{"compound": "δ-niobium nitride", "system": "under an applied pressure of 7.5 GPa", "method": "optB88-vdW", "average v_F [10⁵ m/s]": 8.601}
{"compound": "CoNiGeSi", "space_group": "Pmm2", "system": "-3% biaxial strain in the (100) plane", "method": "DFT-LDA", "average v_F [10⁵ m/s]": 3.082}